Calculated properties

When polar orthorhombic (Pca21) Hf0.5Zr0.5O2 with La on 12.5% of the cation sites and Nb on 12.5% of the cation sites (σ = 0, Hf12Zr12La4Nb4O64 SQS (one configuration), monodomain, direction 1 = longest axis, direction 3 = +P defined from the fluorite structure) is calculated with r²SCAN+rVV10 (remark: not checked against measurements; linear only in small strains), the stiffness coefficient C44 is 76 GPa, the stiffness coefficient C55 is 63 GPa and the stiffness coefficient C66 is 102 GPa.
When Si-alloyed polar Pca2₁ HfO2 with Si on 6.25% of cation sites ((111) film, -1% biaxial strain, Hf30Si2O64 SQS cell, single domain, axis 1 = long axis, axis 3 ∥ P (fluorite reference)) is calculated with DFT (r2SCAN) (remark: not checked against measurements; the polar phase is strongly distorted), the stiffness coefficient C44 is 83 GPa, the stiffness coefficient C55 is 51 GPa and the stiffness coefficient C66 is 93 GPa.